{"formula": "the reaction CH3C(C)C(CH)O* → CH3C(C)CO* + CH* on Ru(0001)", "xc": "rev-vdW-DF2", "C–C distance at the transition state (breaking bond) [Å]": 1.88, "transition-state imaginary-mode wavenumber with immobile slab atoms, sign dropped [1/cm]": 340, "net Bader charge of the adsorbate at the transition state [e]": -1.05, "ZPE correction to the forward barrier [eV]": -0.04}
{"formula": "CHCHCH(ads) → C2H2(ads) + CH(ads) on PtSi(011) with Si termination, axes b < a < c", "xc": "rev-vdW-DF2", "remark": "the surface itself rearranges", "C–C distance at the transition state (breaking bond) [Å]": 2.17, "transition-state imaginary-mode wavenumber with immobile slab atoms, sign dropped [1/cm]": 265, "net Bader charge of the adsorbate at the transition state [e]": -1.90, "ZPE correction to the forward barrier [eV]": -0.10}
{"formula": "dissociation of an adsorbed C6 chain into CCCCC* and C* on the Ir(111) surface", "case": "chain-C6: a chain of bare carbon atoms", "xc": "rev-vdW-DF2", "C–C distance at the transition state (breaking bond) [Å]": 1.95, "transition-state imaginary-mode wavenumber with immobile slab atoms, sign dropped [1/cm]": 423, "net Bader charge of the adsorbate at the transition state [e]": -1.07, "ZPE correction to the forward barrier [eV]": -0.08}
{"formula": "the reaction CCHCC* → CCHC* + C* on Rh(211)", "xc": "rev-vdW-DF2", "C–C distance at the transition state (breaking bond) [Å]": 1.96, "transition-state imaginary-mode wavenumber with immobile slab atoms, sign dropped [1/cm]": 560, "net Bader charge of the adsorbate at the transition state [e]": -1.00, "ZPE correction to the forward barrier [eV]": -0.05}